An O atom (bonded to 4 In; 3.28 Å from the defect) at an O vacancy holding one H (charge -1; as H on metal; the missing O was bonded to 3 In; nearest metals In at 2.1 Å, In at 2.2 Å, In at 2.4 Å, Ga at 2.9 Å and In at 3.5 Å) in amorphous phase of In-Ga-Zn-O with 10:1:1 cation stoichiometry was studied in DFT (r2SCAN) (remark: not checked against measurements; a learned potential made the glass; it may ionize in a larger cell; metals trap two of the electrons, and in HSE06 such forms are almost never as stable as charge +1; includes a lasting rearrangement of the glass; without the cell's charged background, about 0.2 eV higher per unit of positive charge; with the core hole its sign may differ), where its initial-state O 1s binding-energy shift (relative to its element's mean in the defect-free film) equals 0.23 eV and its initial-state O 1s binding-energy shift (relative to the same atom without the defect) equals 0.08 eV.

the acid–base equilibrium C4H5O6⁻ ⇌ H⁺ + C4H4O6²⁻ in aqueous medium (ligand, in any protonation state: L-tartrate) was studied in PBE0-D3(BJ)/SMD//B3LYP-D4 with 12 explicit outer waters (remark: the method's mean absolute error on like measurements is 1.6 log units), where its pKa at 25 °C equals 3.6.